Calculated properties

[r2SCAN on r2SCAN+rVV10 geometries] (101) surface of α-cristobalite SiO2 with a single-silanol density of 4.9 nm⁻², intact adsorbed YCp3, adsorbed at a surface density of 0.61 × 10¹⁴ per cm²: ΔVL on adsorption with respect to the adsorbate-free substrate = 0.01 eV